* Na2Te2AsPO10 [P1, No. 1]: DFT-PBEsol energy at which optical absorption first reaches 10 per micrometre 3.769 eV, 589 nm reflectivity 12.47 %, refractive index at a wavelength of 589 nm 2.092, k at 589 nm 0.000, refractive index at a wavelength of 193 nm 1.699, k at 193 nm 1.148
* aluminum silicide (Al5Si) [P-62m, No. 189], (10-10) slab, 4.2-Å-thick slab: hybrid DFT (HSE06) (remark: doubtful: it includes the strain energy of another functional's geometry) surface energy σ 1.01 J m⁻²
* MgCu6Zn6 intermetallic [P6/mmm, No. 191], neutral Mg antisite on the Zn site (15-fold site), periodic cell with 39 atoms: DFT-PBEsol mean density of states in a window of roughly ±0.4 eV centred on EF 0.280 states/eV per atom
* hafnium zirconium nitride (HfZr2N) [Immm, No. 71], (010) slab, 8.8-Å-thick slab: DFT (r2SCAN) calculated energy gap 0.00 eV
* SiN2 [Pa-3, No. 205], F dopant on a N site, 1-in-16 replacement: evGW0@r2SCAN calculated maximum gap around the Fermi energy 6.138 eV, calculated energy separation between the highest filled and lowest empty states 6.138 eV
* CdAuSn intermetallic [F-43m, No. 216]: DFT (LDA) mean density of states in a window of roughly ±0.4 eV centred on EF 0.337 states/eV per atom
* MgCd2ZnS4 [I-4], neutral Zn-on-Mg antisite, 32-atom cell, from the pure elements: hybrid DFT (HSE06) (remark: doubtful: it includes the strain energy of another functional's geometry) energy of formation 1.22 eV
* CuIn4 intermetallic [P4/nbm, No. 125]: MACE-MPA-0 (machine-learned potential) (remark: without LO-TO splitting) highest optical phonon frequency at Γ 144 1/cm
* zirconium copper antimonide (Zr5CuSb3) [P6_3/mcm, No. 193], Au dopant on a Cu site, 1-in-4 replacement: DFT-PBEsol mean density of states in a window of roughly ±0.4 eV centred on EF 0.586 states/eV per atom
* YRhBi2 intermetallic [P4/nmm, No. 129], (100) slab, 4.5-Å-thick slab: DFT-PBEsol calculated energy gap 0.00 eV
* PdIn [C2/m], (100) surface, 17.7 Å film: HISS vacuum work function 4.23 eV
* (010)-oriented Pb2HgS2I2 surface [C2/m, No. 12], 6.6-Å-thick slab: HISS calculated energy gap 2.89 eV
* MoCr intermetallic [Pm-3m, No. 221], (110) slab, 12.7-Å-thick slab: vdW-DF-cx vacuum work function 4.78 eV
* CrNi2 [I4/mmm], neutral Cr vacancy, 27-atom cell: r2SCAN+rVV10 mean density of states in a window of roughly ±0.4 eV centred on EF 1.144 states/eV per atom
* beryllium zinc telluride (BeZnTe2) [Cm, No. 8], (010) slab, 4.1-Å-thick slab: DFT (r2SCAN) surface energy σ 0.28 J m⁻²
* NbNi3 intermetallic [P6_3/mmc, No. 194], (0001) slab, 6.4-Å-thick slab: DFT (r2SCAN) vacuum work function 4.86 eV